First-principles data

clean Si(001)-2×1, strained by +1.5% in its plane, neutral Te atom on Si's site, 2.44 nm² cell | rev-vdW-DF2//r2SCAN+rVV10 (remark: r2SCAN+rVV10 missed its lab check; its electronic state is in doubt; may include the trapping of the dopant's carrier) | ΔE<sub>seg</sub> (L9 → L2), <0 favourable -1.08 eV | segregation energy to the 3rd atomic layer from the 9th, between the dimer rows (negative = energetically favored) -0.68 eV | E(layer 3, under a dimer row) − E(layer 9) -0.68 eV | energy change on moving the atom from the ninth to the fourth layer, between dimer rows -0.61 eV | E<sub>seg</sub>, 9th → 6th layer (negative if favorable) -0.31 eV
clean Si(001)-(2×1) with a top layer of As, neutral Ga atom on Si's site, 2.36 nm² cell | r2SCAN+rVV10 (remark: this method missed its lab check) | ΔE<sub>seg</sub> (L9 → L2), <0 favourable -0.46 eV | segregation energy to the 3rd atomic layer from the 9th, between the dimer rows (negative = energetically favored) -0.24 eV | energy change on moving the atom from the ninth to the fourth layer, between dimer rows -0.12 eV | E(layer 4, under a dimer row) − E(layer 9) 0.14 eV | E<sub>seg</sub>, 9th → 6th layer (negative if favorable) -0.01 eV
clean Si(001)-(2×1) with a top layer of As, neutral Te atom on Si's site, 2.36 nm² cell | RPBE//r2SCAN+rVV10 (remark: r2SCAN+rVV10 missed its lab check) | ΔE<sub>seg</sub> (L9 → L2), <0 favourable -0.86 eV | segregation energy to the 3rd atomic layer from the 9th, between the dimer rows (negative = energetically favored) -0.14 eV | E(layer 4, under a dimer row) − E(layer 9) 0.37 eV | E<sub>seg</sub>, 9th → 6th layer (negative if favorable) -0.01 eV